DFT results

Formula; Symmetry; Case; Functional; Remark; Result
monoclinic Cs2SrGe2Se2S2; C2/m; -; hybrid DFT (HSE06); -; calculated band gap Eg 1.31 eV
B19 VPt; -; -; DFT (PBEsol); -; enthalpy of formation -0.58 eV per atom
hexagonal Mo2BP; P6_3/mmc; -; DFT (PBEsol); -; calculated band gap Eg 0.00 eV
cubic Ba2MnTeO6; Fm-3m; (001) biaxial strain, ε = +1.5%; PBEsol+DMFT; not the ground state; "largest screened d-shell local moment in the paramagnetic phase 4.811 μ_B; max. instantaneous d moment 4.831 μ_B"